Computed values

1. NiHf$_{2}$S$_{4}$ [Cm, no. 8], holes: r2SCAN + SOC (remark: The undoped crystal's own electrons and holes change the coefficient by 10 μV/K or more up to 10¹⁸ per cm³ at 300 K, up to 10¹⁹ at 600 K and up to 10²⁰ at 900 K, and the second set's often at heavier doping and lower temperature too. Those values, of which some even have their sign reversed, hang on the gap, and on giving electrons and holes the same relaxation time. r2SCAN usually makes a gap too narrow. HSE06 gives these bands a gap of 0.88 eV) Seebeck coefficient α for a doping density of 1e+18/cm³ at 900 K -50 μV/K, Seebeck coefficient α for a doping density of 1e+19/cm³ at 900 K -14 μV/K, Seebeck coefficient α for a doping density of 1e+20/cm³ at 900 K 174 μV/K, Seebeck coefficient α for a doping density of 1e+21/cm³ at 900 K 131 μV/K
2. Ba$_{3}$(BO$_{3}$)P [P6$_{3}$/mmc, no. 194], electrons: HSE06 + SOC Seebeck coefficient α for a doping density of 1e+18/cm³ at 900 K -721 μV/K, Seebeck coefficient α for a doping density of 1e+19/cm³ at 900 K -522 μV/K, Seebeck coefficient α for a doping density of 1e+20/cm³ at 900 K -327 μV/K, Seebeck coefficient α for a doping density of 1e+21/cm³ at 900 K -150 μV/K
3. BaY$_{2}$PdO$_{5}$ [P4/mbm, no. 127], holes: r2SCAN + SOC Seebeck coefficient α for a doping density of 1e+18/cm³ at 900 K 862 μV/K, Seebeck coefficient α for a doping density of 1e+19/cm³ at 900 K 663 μV/K, Seebeck coefficient α for a doping density of 1e+20/cm³ at 900 K 465 μV/K, Seebeck coefficient α for a doping density of 1e+21/cm³ at 900 K 266 μV/K
4. cubic Cu$_{3}$N, electrons: HSE06 + SOC Seebeck coefficient α for a doping density of 1e+18/cm³ at 900 K -475 μV/K, Seebeck coefficient α for a doping density of 1e+19/cm³ at 900 K -394 μV/K, Seebeck coefficient α for a doping density of 1e+20/cm³ at 900 K -206 μV/K, Seebeck coefficient α for a doping density of 1e+21/cm³ at 900 K -67 μV/K
5. scheelite-type NdAsO$_{4}$, electrons: HSE06 Seebeck coefficient α for a doping density of 1e+18/cm³ at 900 K -757 μV/K, Seebeck coefficient α for a doping density of 1e+19/cm³ at 900 K -559 μV/K, Seebeck coefficient α for a doping density of 1e+20/cm³ at 900 K -363 μV/K, Seebeck coefficient α for a doping density of 1e+21/cm³ at 900 K -178 μV/K
6. PbS$_{2}$ [I4/mcm, no. 140], electrons: HSE06 + SOC Seebeck coefficient α for a doping density of 1e+18/cm³ at 900 K -68 μV/K, Seebeck coefficient α for a doping density of 1e+19/cm³ at 900 K -237 μV/K, Seebeck coefficient α for a doping density of 1e+20/cm³ at 900 K -167 μV/K, Seebeck coefficient α for a doping density of 1e+21/cm³ at 900 K -50 μV/K
7. RhTaO$_{4}$ [I4$_{1}$md, no. 109], electrons: r2SCAN + SOC (remark: The undoped crystal's own electrons and holes change the coefficient by 10 μV/K or more up to 10¹⁸ per cm³ at 900 K, and the second set's often at heavier doping and lower temperature too. Those values hang on the gap, and on giving electrons and holes the same relaxation time. r2SCAN usually makes a gap too narrow. HSE06 gives these bands a gap of 2.72 eV) Seebeck coefficient α for a doping density of 1e+18/cm³ at 900 K -688 μV/K, Seebeck coefficient α for a doping density of 1e+19/cm³ at 900 K -591 μV/K, Seebeck coefficient α for a doping density of 1e+20/cm³ at 900 K -394 μV/K, Seebeck coefficient α for a doping density of 1e+21/cm³ at 900 K -201 μV/K
8. Na$_{2}$SiO$_{3}$ [Cmc2$_{1}$, no. 36], electrons: HSE06 + SOC Seebeck coefficient α for a doping density of 1e+18/cm³ at 900 K -541 μV/K, Seebeck coefficient α for a doping density of 1e+19/cm³ at 900 K -344 μV/K, Seebeck coefficient α for a doping density of 1e+20/cm³ at 900 K -161 μV/K
9. BaAg$_{2}$SiSe$_{4}$ [I222, no. 23], holes: r2SCAN + SOC (remark: The undoped crystal's own electrons and holes change the coefficient by 10 μV/K or more up to 10¹⁸ per cm³ at 900 K, and the second set's often at heavier doping and lower temperature too. Those values hang on the gap, and on giving electrons and holes the same relaxation time. r2SCAN usually makes a gap too narrow. HSE06 gives these bands a gap of 1.23 eV) Seebeck coefficient α for a doping density of 1e+18/cm³ at 900 K 451 μV/K, Seebeck coefficient α for a doping density of 1e+19/cm³ at 900 K 319 μV/K, Seebeck coefficient α for a doping density of 1e+20/cm³ at 900 K 143 μV/K
10. TiPtSi [Pnma], electrons: HSE06 + SOC Seebeck coefficient α for a doping density of 1e+18/cm³ at 900 K 4 μV/K, Seebeck coefficient α for a doping density of 1e+19/cm³ at 900 K 3 μV/K, Seebeck coefficient α for a doping density of 1e+20/cm³ at 900 K -5 μV/K, Seebeck coefficient α for a doping density of 1e+21/cm³ at 900 K -47 μV/K
11. CuIn4SbS8 [R3m], electrons: r2SCAN + SOC (remark: The undoped crystal's own electrons and holes change the coefficient by 10 μV/K or more up to 10¹⁹ per cm³ at 300 K, up to 10¹⁹ at 600 K and up to 10²⁰ at 900 K, and the second set's often at heavier doping and lower temperature too. Those values hang on the gap, and on giving electrons and holes the same relaxation time. r2SCAN usually makes a gap too narrow. HSE06 gives these bands a gap of 0.36 eV) Seebeck coefficient α for a doping density of 1e+18/cm³ at 900 K -50 μV/K, Seebeck coefficient α for a doping density of 1e+19/cm³ at 900 K -55 μV/K, Seebeck coefficient α for a doping density of 1e+20/cm³ at 900 K -77 μV/K
12. BaSr(SeO$_{4}$)$_{2}$ [R$\bar{3}$, no. 148], holes: HSE06 + SOC (remark: The holes are so heavy that they may hop rather than move in bands, which the calculation assumes) Seebeck coefficient α for a doping density of 1e+18/cm³ at 900 K 880 μV/K, Seebeck coefficient α for a doping density of 1e+19/cm³ at 900 K 682 μV/K, Seebeck coefficient α for a doping density of 1e+20/cm³ at 900 K 484 μV/K, Seebeck coefficient α for a doping density of 1e+21/cm³ at 900 K 286 μV/K
13. NaSn$_{2}$(PO$_{4}$)$_{3}$ [R$\bar{3}$, no. 148], electrons: HSE06 + SOC Seebeck coefficient α for a doping density of 1e+18/cm³ at 900 K -548 μV/K, Seebeck coefficient α for a doping density of 1e+19/cm³ at 900 K -351 μV/K, Seebeck coefficient α for a doping density of 1e+20/cm³ at 900 K -167 μV/K
14. Y$_{2}$AlF$_{9}$ [P$\bar{3}$m1, no. 164], electrons: HSE06 + SOC Seebeck coefficient α for a doping density of 1e+18/cm³ at 900 K -581 μV/K, Seebeck coefficient α for a doping density of 1e+19/cm³ at 900 K -384 μV/K, Seebeck coefficient α for a doping density of 1e+20/cm³ at 900 K -196 μV/K
15. α-cristobalite SiO$_{2}$, electrons: r2SCAN + SOC Seebeck coefficient α for a doping density of 1e+18/cm³ at 900 K -556 μV/K, Seebeck coefficient α for a doping density of 1e+19/cm³ at 900 K -359 μV/K, Seebeck coefficient α for a doping density of 1e+20/cm³ at 900 K -174 μV/K
16. Sr$_{2}$LaSbO$_{6}$ [P2$_{1}$/c, no. 14], electrons: HSE06 + SOC Seebeck coefficient α for a doping density of 1e+18/cm³ at 900 K -658 μV/K, Seebeck coefficient α for a doping density of 1e+19/cm³ at 900 K -460 μV/K, Seebeck coefficient α for a doping density of 1e+20/cm³ at 900 K -271 μV/K, Seebeck coefficient α for a doping density of 1e+21/cm³ at 900 K -120 μV/K